First-principles data

When the reaction Hf(NMe2)4 → Hf(NMe2)3* + NMe2* (Hf(NMe2)4 = tetrakis(dimethylamido)hafnium) at a full inhibitor layer of (dimethylamino)trimethylsilane (bound by SiMe3(NMe2) → SiC5H14N* + ½ H2; 2.0 per nm²) on bare molybdenum(110) (1.54 nm² cell) is calculated with optB88-vdW//r2SCAN+rVV10 (remark: not checked against measurements; the inhibitors move aside, over an unknown barrier), the transition-state energy referenced to the reactants at infinite separation is 0.74 eV, the activation energy E$_{a}$ referenced to the adsorbed state is 1.52 eV, the transition-state destabilization by the inhibitor (positive if raised), inhibited minus uninhibited surface at their respective best sites is 3.50 eV and the ΔE$_{rxn}$ (separated reactants → adsorbed products) is 0.47 eV.
We ran DFT-r2SCAN on C on Si's site next to interstitial F in diamond cubic Si (Fd-3m) (charge +1, C1 but nearly Cs symmetry, local vibrational mode: the 3rd highest of 4, mainly a stretch of Si-F) and found that its fractional contribution of the defect's fluorine atom to the kinetic energy of the mode is 0.63, its squared amplitude of the normalized mass-weighted eigenvector on a Si atom 1.73 Å from the defect F is 0.23, its fractional contribution of the defect's carbon atom to the kinetic energy of the mode is 0.06 and its vibration angle of the defect's F atom from a ⟨111⟩ direction is 3 degrees.
When a freestanding 0.63-nm-thick (110)-oriented thin film of cubic RuAl (Pm$\bar{3}$m) (3 atomic layers) is calculated with RPBE on rescaled r2SCAN geometries (remark: not checked against measurements), the energy per atom relative to the bulk crystal at 0 K is 0.550 eV atom⁻¹ and the energy relative to bulk, normalised to the nominal surface area (T = 0 K) is 2.05 J/m2.
We ran r2SCAN on r2SCAN+rVV10 geometries on a free-standing (001) film of 6 cation layers cut from polar orthorhombic (Pca21) HfO2 (polar axis c, 1×2 cell, with 2 × (OH⁻ added on the positive face and H⁺ added on the negative face), doped with 2 In for Hf and 1 O vacancy per 52 Å² cell, dopants in the outermost cation layer at the polarization's positive face) (remark: the same calculation in r2SCAN+rVV10 missed its lab check; includes a lasting rearrangement of the host) and found that its segregation energy from the film's middle (negative if favorable) is -0.145 eV per In.
When the gas-phase reaction MoO2Br2 + SiH(OSiH3)3 → MoH(O)2Br + SiBr(OSiH3)3 (second reactant: a molecular model of a hydride; surface modeled: silica) is calculated with ωB97M-V//ωB97X-D3(BJ) (remark: not checked against measurements), the 298 K reaction enthalpy is 27.0 kJ mol⁻¹, the reaction Gibbs energy Δ$_{r}$G at 100 °C and 1 bar is 20.2 kJ mol⁻¹, the reaction Gibbs energy Δ$_{r}$G at 200 °C and 1 bar is 18.6 kJ mol⁻¹, the reaction Gibbs energy Δ$_{r}$G at 300 °C and 1 bar is 17.0 kJ mol⁻¹ and the reaction Gibbs energy Δ$_{r}$G at 400 °C and 1 bar is 15.5 kJ mol⁻¹.
We ran ωB97X-D3(BJ) on gaseous MoF(NH2)⁻ (quartet, anion of: amidofluoromolybdenum) (remark: a ground state's spin is unsure) and found that its stockholder (Hirshfeld) charge on Mo is -0.24 e, its stockholder (Hirshfeld) charge on F is -0.42 e, its Hirshfeld charge on the NH2 ligand is -0.34 e, its Hirshfeld atomic spin population of molybdenum is 2.90, its Hirshfeld atomic spin population of fluorine is 0.06 and its Hirshfeld spin density on the amido ligand is 0.04.
We ran ωB97M-V//ωB97X-D3(BJ) (ωB97X-V for some structures) on the gas-phase reaction MoOF4 + Si(NH2)4 → Mo(OSi(NH2)3)(NH2)F4 (second reactant: a molecular model of an amino group; surface modeled: silicon nitride) (remark: not checked against measurements; part of the path wasn't followed, so the barrier may be higher) and found that its H(TS) − H(separated reactants) at 298 K on the singlet (S = 0) surface is 67.0 kJ mol⁻¹.
We ran PBEsol (partly with r2SCAN force constants) + T-matrix and Boltzmann transport on substitutional fluorine on the oxygen site in sapphire (Al$_{2}$O$_{3}$) (charge +1, no free-carrier scattering, 1e20 defects/cm³, 300 K, relaxation-time approximation) (remark: the same calculation in r2SCAN missed its lab check on dopants that give free carriers; the defect's scattering is probably a little low) and found that its phonon frequency at 50% thermal conductivity accumulation is 4.6 THz and its Λ$_{ph}$ at 50% cumulative κ$_{ph}$ is 52 nm.